First-principles data

Compound	Case	Method	Remark	Result
hydroxylated monoclinic HfO2(-111), with 2.3 terminal OH and 2.3 bridging OH per nm², then modified (OH replaced by F: 3.1 per nm²)	recoil ejection of HfF from the surface, kick along the outward normal to the group HfF as a whole with ligands that it shared with its neighbours, which has 6 Hf-O and 1 F-Hf bonds to the surface and whose Hf lies 2.66 Å below the highest atom, 1.31 nm² cell at 0 K, one trajectory after a recoil of 22.49 eV, the departing fragment being the kicked atoms with any ligands that hung on them, less any that have broken away	r2SCAN molecular dynamics	may be off, as the trajectory didn't conserve energy well	vertical rise of the escaping fragment at 259.3 fs 6.51 Å
hydroxylated α-cristobalite SiO2(101) (single silanols, 4.9 OH/nm²)	band of the O-H stretch of OH bonded to Si (one mode per cell) at the reacting site after the step O-HfCl3* + H → O-HfCl2* + HCl (earlier: HfCl4 binds at O-H and loses Cl as HCl), 1.6 nm² cell	rev-vdW-DF2	such values missed their lab check in r2SCAN+rVV10; the product may have lower forms	harm. freq. 3689 cm-1